Calculated properties

According to r2SCAN ΔSCF, a substitutional Ba impurity at the Hf site (Ba_Hf) in monoclinic hafnia (charge -2, atom: Hf with 7 O at 2.01 to 2.36 Å, 3.4 Å from the defect) (remark: such values missed their lab check, which had only other elements; the frozen core may make Hf's shifts 10 to 20% too large) has a core-level Hf 4f binding-energy shift (relative to the perfect crystal) of -0.63 eV, an initial-state part of the Hf 4f shift (relative to the perfect crystal) of -0.60 eV and a final-state (screening) part of the Hf 4f shift (relative to the perfect crystal) of -0.03 eV.